Simulation summary

At the transition-state theory on optB88-vdW//r²SCAN+rVV10 level, the reaction [C6H5N]H* + Ru(EtCp)(dmpd) → [C6H5N]Ru(EtCp)* + Hdmpd (Ru(EtCp)(dmpd) = (2,4-dimethylpentadienyl)(ethylcyclopentadienyl)ruthenium) at a full inhibitor layer of aniline (bound by aniline → C6H6N* + ½ H2; 4.5 per nm²), less one molecule per cell, on clean TiN(100) (cell footprint 1.78 nm², gas pressure set to 10 Pa) (remark: not checked against measurements; from a constrained structure, not a true saddle; its electronic state is in doubt; with estimated vibrations) shows a log10 of the surface reaction rate constant relative to the adsorbed state, k in s⁻¹, T = 250 °C of -31.7. At the transition-state theory on rev-vdW-DF2//r²SCAN+rVV10 level, the reaction MoCl5 → MoCl4* + Cl* at a full inhibitor layer of aniline (bound by aniline + OH* → C6H6N* + H2O; 4.2 per nm²) on a-HfO$_{2}$ slab with 6.7 surface OH per nm² (cell footprint 1.19 nm², gas pressure set to 10 Pa) (remark: not checked against measurements; an unconfirmed saddle; one patch of a glass that a learned potential made; the adsorbed precursor is ionized, so this holds only at about one per cell; with estimated vibrations) shows a log10 of the surface reaction rate constant relative to the adsorbed state, k in s⁻¹, T = 400 °C of -4.7. At the transition-state theory on optB88-vdW//r²SCAN+rVV10 level, the reaction Hf(MeCp)2Me(OMe) → C14H19HfO* + H* (by C-H scission; Hf(MeCp)2Me(OMe) = methoxo(methyl)bis(methylcyclopentadienyl)hafnium) at a full inhibitor layer of butylphosphonic acid (bound by BuPO3H2 → PC4H10O3* + ½ H2; 5.4 per nm²) on clean tungsten (110) surface (cell footprint 1.48 nm², gas pressure set to 10 Pa) (remark: not checked against measurements; from a constrained structure, not a true saddle; the inhibitors move aside, over an unknown barrier; with estimated vibrations) shows a log10 of the surface reaction rate constant relative to the adsorbed state, k in s⁻¹, T = 250 °C of -69.1. At the transition-state theory on optB88-vdW//r²SCAN+rVV10 level, the reaction Hf(OiPr)4 → Hf(OiPr)3* + OiPr* (Hf(OiPr)4 = tetraisopropoxohafnium) at a full inhibitor layer of butanethiol (bound by BuSH → C4H9S* + ½ H2; 6.1 per nm²) on bare Cu(111) (1.48 nm² cell, gas at 10 Pa) (remark: not checked against measurements; a structure isn't fully relaxed; a surface atom is drawn up, over an unknown barrier; from a constrained structure, not a true saddle; its electronic state is in doubt; with estimated vibrations) shows a log10 of the surface reaction rate constant relative to the adsorbed state, k in s⁻¹, T = 250 °C of -26.5. According to transition-state theory on rev-vdW-DF2//r²SCAN+rVV10, the reaction Hf(NMe2)4 → C8H23HfN4* + H* (by C-H scission; Hf(NMe2)4 = tetrakis(dimethylamido)hafnium) at a full inhibitor layer of butylamine (bound by BuNH2 → C4H10N* + ½ H2; 2.5 per nm²) on clean ruthenium (0001) surface (cell footprint 1.57 nm², gas pressure set to 10 Pa) (remark: not checked against measurements; with estimated vibrations) has a log10 of the surface reaction rate constant relative to the adsorbed state, k in s⁻¹, T = 250 °C of -1.1. At the transition-state theory on HSE06-D3(BJ)//r²SCAN+rVV10 level, the reaction N-H* + SiHCl3 → N-SiCl3* + H2 on a-Si$_{3}$N$_{4}$ slab terminated by NH$_{2}$ (4.3 nm⁻²) and NH (4.3 nm⁻²) (cell footprint 1.16 nm², gas pressure set to 10 Pa) (remark: r2SCAN+rVV10 missed its lab check on sticking probabilities; includes a surface proton's move; its edge-sharing tetrahedra may be unusually reactive; one patch of a glass that a learned potential made; other bonds change too; the slab has a lower form; with estimated vibrations) shows a log10 of the surface reaction rate constant relative to the adsorbed state, k in s⁻¹, T = 250 °C of 3.5. According to transition-state theory on rev-vdW-DF2//r²SCAN+rVV10, the reaction Mo(cht)(CO)3 → Mo(cht)(CO)2* + CO (Mo(cht)(CO)3 = tricarbonyl(cycloheptatriene)molybdenum) at a full inhibitor layer of acetic acid (bound by AcOH + OH* → C2H3O2* + H2O; 5.4 per nm²) on a-Al$_{2}$O$_{3}$ slab with 7.2 surface OH per nm² (cell footprint 1.11 nm², gas pressure set to 10 Pa) (remark: not checked against measurements; a surface atom is drawn up, over an unknown barrier; from a constrained structure, not a true saddle; one patch of a glass that a learned potential made; the reference layer relaxed to a lower form; the slab has a lower form; with estimated vibrations) has a log10 of the surface reaction rate constant relative to the adsorbed state, k in s⁻¹, T = 250 °C of -24.5. According to transition-state theory on HSE06-D3(BJ)//r²SCAN+rVV10, the reaction [C6H6N]* + TiCl4 → Cl* + [C6H6N]TiCl3 at a full inhibitor layer of aniline (bound by aniline + OH* → C6H6N* + H2O; 2.7 per nm²), less one molecule per cell, on a-TiO$_{2}$ slab with 4.1 surface OH per nm² (cell footprint 1.46 nm², gas pressure set to 10 Pa) (remark: not checked against measurements; from a constrained structure, not a true saddle; one patch of a glass that a learned potential made; the products lie above the transition state; with estimated vibrations) has a log10 of the surface reaction rate constant relative to the adsorbed state, k in s⁻¹, T = 250 °C of -0.2. According to transition-state theory on HSE06-D3(BJ)//r²SCAN+rVV10, the reaction O-H* + Ru(dmpd)2 → O-Ru(dmpd)* + Hdmpd (Ru(dmpd)2 = bis(2,4-dimethylpentadienyl)ruthenium) at a full inhibitor layer of acetic acid (bound by AcOH + OH* → C2H3O2* + H2O; 3.4 per nm²), less one molecule per cell, on a-SiO$_{2}$ slab with 4.1 surface OH per nm² (cell footprint 1.45 nm², gas pressure set to 10 Pa) (remark: not checked against measurements; a lower path may exist; a spectator ligand has slipped on or left its metal; an unconfirmed saddle; one patch of a glass that a learned potential made; the slab has a lower form; with estimated vibrations) has a log10 of the surface reaction rate constant relative to the adsorbed state, k in s⁻¹, T = 250 °C of -8.1. At the transition-state theory on optB88-vdW//r²SCAN+rVV10 level, the reaction N-H* + Mo(cht)(CO)3 → N-Mo(CO)3(cht·H)* (Mo(cht)(CO)3 = tricarbonyl(cycloheptatriene)molybdenum) on AlN(0001) with a mixed 3:1 NH$_{2}$:NH$_{3}$ termination, one group on every top Al atom (cell footprint 1.00 nm², gas pressure set to 10 Pa) (remark: r2SCAN+rVV10 missed its lab check on sticking probabilities; the polar slab has an unscreened field; with estimated vibrations) shows a log10 of the surface reaction rate constant relative to the adsorbed state, k in s⁻¹, T = 250 °C of -11.4. At the transition-state theory on optB88-vdW//r²SCAN+rVV10 level, the reaction Hf(NMe2)4 → Hf(NMe2)3* + NMe2* (Hf(NMe2)4 = tetrakis(dimethylamido)hafnium) at a full inhibitor layer of 3-hexyne (bound by hexyne → C6H9* + ½ H2; 3.3 per nm²) on bare Mo(110) (1.54 nm² cell, gas at 10 Pa) (remark: not checked against measurements; a structure isn't fully relaxed; from a constrained structure, not a true saddle; with estimated vibrations) shows a log10 of the surface reaction rate constant relative to the adsorbed state, k in s⁻¹, T = 250 °C of -23.6. At the transition-state theory on optB88-vdW//r²SCAN+rVV10 level, the reaction Ru(dmpd)2 → C14H21Ru* + H* (by C-H scission; Ru(dmpd)2 = bis(2,4-dimethylpentadienyl)ruthenium) on native oxide of tungsten, modeled as amorphous WO$_{3}$ with 4.1 OH per nm² (cell footprint 1.46 nm², gas pressure set to 10 Pa) (remark: r2SCAN+rVV10 missed its lab check on sticking probabilities; a higher saddle may lie on the way; an unconfirmed saddle; an upper limit; one patch of a glass that a learned potential made; with estimated vibrations) shows a log10 of the surface reaction rate constant relative to the adsorbed state, k in s⁻¹, T = 250 °C of -5.1. At the transition-state theory on optB88-vdW//r²SCAN+rVV10 level, the reaction HfCp(OMe)3 → Hf(C5H5)(OMe)2* + OMe* (HfCp(OMe)3 = (cyclopentadienyl)trimethoxohafnium) on a-Ta$_{2}$O$_{5}$ slab with 4.7 surface OH per nm² (cell footprint 1.27 nm², gas pressure set to 10 Pa) (remark: r2SCAN+rVV10 missed its lab check on sticking probabilities; crowded by its periodic images; includes a rearrangement of the surface; one patch of a glass that a learned potential made; the saddle may be that of another motion; the slab has a lower form; with estimated vibrations) shows a log10 of the surface reaction rate constant relative to the adsorbed state, k in s⁻¹, T = 250 °C of 9.7. According to transition-state theory on rev-vdW-DF2//r²SCAN+rVV10, the reaction MoCl5 → MoCl4* + Cl* at a full inhibitor layer of butanethiol (bound by BuSH + OH* → C4H9S* + H2O; 3.0 per nm²), less one molecule per cell, on monoclinic ZrO$_{2}$($\bar{1}$11), hydroxylated (4.5 bridging OH per nm²) (cell footprint 1.33 nm², gas pressure set to 10 Pa) (remark: not checked against measurements; from a constrained structure, not a true saddle; the true top may be higher; with estimated vibrations) has a log10 of the surface reaction rate constant relative to the adsorbed state, k in s⁻¹, T = 400 °C of 4.9. According to transition-state theory on rev-vdW-DF2//r²SCAN+rVV10, the reaction HfCl4 → HfCl3* + Cl* at a full inhibitor layer of aniline (bound by aniline + OH* → C6H6N* + H2O; 4.3 per nm²), less one molecule per cell, on amorphous InGaZnO4 with 6.9 OH per nm² (1.16 nm² cell, gas at 10 Pa) (remark: not checked against measurements; from a constrained structure, not a true saddle; one patch of a glass that a learned potential made; the slab has a lower form; with estimated vibrations) has a log10 of the surface reaction rate constant relative to the adsorbed state, k in s⁻¹, T = 250 °C of 4.6.